Within MS-PBEl, a substitutional Sn impurity at the Si site (site 1 of 3) in orthorhombic tantalum silicide (Ta₅Si₃) in Fmmm, orthorhombic (sublattice concentration 1/12) is found to have an electronic density of states near the Fermi level (within about 0.4 eV) of 0.360 states/eV per atom.